| compound | case | theory | remark | result |
|---|---|---|---|---|
| low-cristobalite SiO2(101) with 4.9 NH2 per square nanometre | etch step (*O)SiF3 + HF(g) + H2O(g) → *OH + H2O(g) + SiF4(g) (HF breaking the last Si-O back bond, with H2O as the proton's relay; once the site has reacted with 2 HF), cell area 1.63 nm² | HSE06-D3(BJ)//r2SCAN+rVV10 | not checked against measurements; the surface is metastable, as it has a lower form | energy of the separated products relative to the separated reactants 0.20 eV; overall reaction energy at the best site identified (reactants and products both separated) 0.02 eV; energy change on forming the adsorbed products from the separated reactants -0.65 eV |
| Ge(100)-(2×1), with one F on each dimer atom | etch step (*Ge)2(*GeF)GeF + F(g) → (*Ge)2GeF2 + *GeF• (F• breaking the Ge-Ge dimer bond), 1.28 nm² cell | HSE06-D3(BJ)//r2SCAN+rVV10 | not checked against measurements | reaction energy referenced to the separated reactants -3.45 eV |
| Cl-terminated (-111) surface of monoclinic HfO2 with 9.2 Cl atoms per nm² | ligand transfer Cl* + Hacac → acac* + HCl, which hands acac to a top Hf atom (originally bonded to 4 O and 3 Cl), 1.31 nm² supercell | ωB97M-V//r2SCAN+rVV10 | not checked against measurements; a far lower form of the product probably exists; includes the strain of a crowded layer | net reaction energy including product desorption, relative to the separated reactants 0.23 eV; energy of the adsorbed product state with respect to the separated reactants -0.12 eV; desorption energy (E_des) of the gas-phase product 0.35 eV |
| the reaction Ni(CH2CHCH2)* + H* → Ni* + CH3CHCH2* on Al-terminated NiAl(100) | - | rev-vdW-DF2 | this method puts whole depositions too far uphill | reaction energy for separately adsorbed reactants and products 0.28 eV |
| reaction AlCl* → Al* + Cl* on Al-terminated D023-ZrAl3(110) | - | rev-vdW-DF2 | this method puts whole depositions too far uphill | reaction energy for separately adsorbed reactants and products -0.34 eV |
| surface dissociation step SiF2* + * → SiF* + F* on Co/Si-terminated CoSi2(110) | - | rev-vdW-DF2 | not checked against measurements | reaction energy for separately adsorbed reactants and products -0.14 eV |
| reaction cyclo[CH2CH2CH2CH2CH2]* → cyclo[CH2CH2CH2CH2CH]* + H* on Al/Cu-terminated θ-CuAl2(101) | - | optB88-vdW//rev-vdW-DF2 | not checked against measurements | reaction energy for separately adsorbed reactants and products 0.23 eV |
| a-Nb2O5 | reaction Nb-O + HBr → Nb-Br + H-O of one molecule with one Nb-O bond, for one 3.39 Å Nb–O bond chosen for its low-energy transition state, attacked Nb coordinated by 5 O, leaving O by 2 Nb, Nb–O–Nb angles 113° and 134° to that bond | r2SCAN on r2SCAN+rVV10 geometries | the same calculation in r2SCAN+rVV10 missed its lab check on reaction energies; a learned potential made the glass; other bonds change too; the search is unsure in glasses with a metal; the molecule falls apart with no barrier; the attacked bond doesn't fully break; counted from a lower form of the glass | energy of reaction from the separated gas molecule and glass, negative when energetically favored -0.55 eV |
| CH3CH2I* → CH3CHI* + H* on Ir(111) with 1.9 hfac ligands per nm² preadsorbed | 1.61 nm² cell, hfac: hexafluoroacetylacetonate | rev-vdW-DF2 | not checked against measurements | reaction energy for separately adsorbed reactants and products 0.15 eV |
| the reaction O3* → O2* + O* on Ru(0001) precovered with 5.9 Cl per nm² | 1.02 nm² cell | r2SCAN+rVV10//rev-vdW-DF2 | not checked against measurements; an adsorbed state may be short-lived; it may split as it lands | reaction energy for separately adsorbed reactants and products -3.07 eV |
| a-GeSe | reaction Ge-Ge + NH3 → Ge-NH2 + H-Ge of one molecule with one Ge-Ge bond, attack on Ge bonded to 2 Se and 2 Ge at one representative 2.47 Å bond, displacing Ge bonded to 2 Se and 2 Ge at 91°, 102° and 151° to the breaking bond | PBE0-D3(BJ) on r2SCAN+rVV10 geometries | the same calculation in r2SCAN+rVV10 missed its lab check on reaction energies; a learned potential made the glass | energy of reaction from the separated gas molecule and glass, negative when energetically favored 1.75 eV |
| threefold-coordinated (sp²) amorphous BN | reaction B-N + HBr → B-Br + H-N of one molecule with one B-N bond, single typical site: bond length 1.48 Å, B under attack with 3 N neighbors, departing N with 3 B neighbors and angles to the bond of 105° and 108° | rev-vdW-DF2 on r2SCAN+rVV10 geometries | the same calculation in r2SCAN+rVV10 missed its lab check on reaction energies; the glass is a bond-switching model | energy of reaction from the separated gas molecule and glass, negative when energetically favored 2.02 eV |
| the reaction Si3H8* → SiH3SiH2SiH2* + H* on Si-terminated tetragonal MoSi2(112) precovered with 2.4 (CH3)3CN per nm² | 1.65 nm² cell | r2SCAN+rVV10//rev-vdW-DF2 | not checked against measurements | reaction energy for separately adsorbed reactants and products -0.98 eV |
| Si(001)-(2×1) with no spectator adsorbates around the reaction site | reaction Ge2H5* → GeH2* + GeH3* (decomposition of an adsorbed fragment; the group's GeH3 moves to a surface Si atom that is two bonds from its site, and its Ge atom bonds to a surface Si atom that is three or more bonds from its site) at the two atoms of one dimer (Si-Ge2H5 and Si-H), 2.36 nm² supercell | rev-vdW-DF2//r2SCAN+rVV10 | not checked against measurements; other bonds change too; the reference surface relaxed to a lower form; the surface rearranged as it relaxed | reaction energy (ΔE_rxn) -0.19 eV |
| dissociation of adsorbed NH3 into adsorbed NH2 and H on Mo(110) at an EtCp precoverage of 2.3 nm⁻² | supercell area of 1.75 nm² | optB88-vdW//rev-vdW-DF2 | not checked against measurements | reaction energy for separately adsorbed reactants and products -1.07 eV |
| amorphous SiO2 with one OH group per six Si atoms (Si36O75H6 model) | reaction Si-OH + H2S → Si-SH + H2O of one molecule with one Si-OH bond, at one Si–O–H site with a 118° angle, chosen for a low-energy product, scissile bond 1.62 Å, 4 O on the attacked Si, 1 H and 1 Si on the leaving O | PBE0-D3(BJ) on r2SCAN+rVV10 geometries | the same calculation in r2SCAN+rVV10 missed its lab check on reaction energies; the glass is a bond-switching model | final-state energy relative to the free reactant molecule and pristine glass (by-product in the gas phase, negative if exoergic) 0.40 eV |
| dissociation of adsorbed Al(Me-amd)(C2H5) into adsorbed Al(C2H5) and adsorbed Me-amd on the Al/Ru-terminated (110) surface of RuAl | Me-amd: N,N'-dimethylacetamidinate | rev-vdW-DF2 | this method puts whole depositions too far uphill | reaction energy for separately adsorbed reactants and products -0.02 eV |
| the reaction SiHN(CH3)2* → N(CH3)2* + SiH* on Ni/Si-terminated NiSi(010) (axes b < a < c) | - | optB88-vdW//rev-vdW-DF2 | not checked against measurements | reaction energy for separately adsorbed reactants and products 0.17 eV |
| a-LaAlO3 | reaction Al-O + H2 → Al-H + H-O of one molecule with one Al-O bond, for cleavage of one typical Al–O bond of length 1.78 Å, Al center bound to 4 O, departing O bound to 2 Al and 1 La, angles at O of 114° and 122° to the bond | rev-vdW-DF2 on r2SCAN+rVV10 geometries | the same calculation in r2SCAN+rVV10 missed its lab check on reaction energies; a learned potential made the glass; other bonds change too; the search is unsure in glasses with a metal | energy of reaction from the separated gas molecule and glass, negative when energetically favored 1.73 eV |
| amorphous Zn2SiO4 | reaction Zn-O + HCl → Zn-Cl + H-O of one molecule with one Zn-O bond, at one 1.92 Å bond picked for a low transition state and for a low product, with the attacked Zn bonded to 4 O, and the leaving O to 1 Si and 2 Zn at angles of 94° and 153° to the bond | r2SCAN+rVV10 | this method missed its lab check on reaction energies; a learned potential made the glass; other bonds change too; the search is unsure in glasses with a metal; the molecule splits at another bond first; the attacked bond doesn't fully break; counted from a lower form of the glass | energy of reaction from the separated gas molecule and glass, negative when energetically favored -2.20 eV |
| ring-opening step cyclo[C(CHC)CH(O)CHCCH]* -> CHCCHCH(O)CCHC* on the Rh(100) surface | - | optB88-vdW//rev-vdW-DF2 | not checked against measurements | reaction energy for separately adsorbed reactants and products -0.51 eV |
| elementary step Me-amd_ads + H2O_ads → HMe-amd_ads + OH_ads on the (0001) facet of Co | HMe-amd: N,N'-dimethylacetamidine, Me-amd: N,N'-dimethylacetamidinate | rev-vdW-DF2 | not checked against measurements | reaction energy for separately adsorbed reactants and products -0.27 eV |
| surface dissociation step HfNI3* + * → HfNI2* + I* on Hf/N-terminated HfN(100) | - | RPBE//rev-vdW-DF2 | this method puts whole depositions too far uphill | reaction energy for separately adsorbed reactants and products -0.06 eV |
| amorphous GeO2 | reaction Ge-O + HBr → Ge-Br + H-O of one molecule with one Ge-O bond, at one 1.76 Å bond picked as typical, with the attacked Ge bonded to 4 O, and the leaving O to 2 Ge at an angle of 116° to the bond | rev-vdW-DF2 on r2SCAN+rVV10 geometries | the same calculation in r2SCAN+rVV10 missed its lab check on reaction energies; a learned potential made the glass; the attacked bond doesn't fully break | energy of reaction from the separated gas molecule and glass, negative when energetically favored 0.44 eV |